{"compound": "Cd3I4Cl2", "space_group": "Pmmn", "method": "DFT (r2SCAN)", "optical permittivity ε_opt": 4.29}
{"compound": "Tm3ScTe6", "space_group": "C2/m", "method": "DFT (r2SCAN)", "optical permittivity ε_opt": 9.38, "lowest optic-mode frequency ω_opt,min [1/cm]": 51, "highest zone-centre vibrational frequency including the LO shift [1/cm]": 215, "maximum principal refractive index n_max": 3.10, "largest principal value of Z*(Sc) [e]": 6.67}